r2SCAN run on intermetallic YPdSn (space group Pnma) finished: imaginary dielectric function ε2 (interband only) at 0.5 eV = 31, imaginary dielectric function ε2 (interband only) at 0.75 eV = 17, imaginary dielectric function ε2 (interband only) at 1 eV = 17, imaginary dielectric function ε2 (interband only) at 1.25 eV = 19, imaginary dielectric function ε2 (interband only) at 1.5 eV = 16, imaginary dielectric function ε2 (interband only) at 2 eV = 13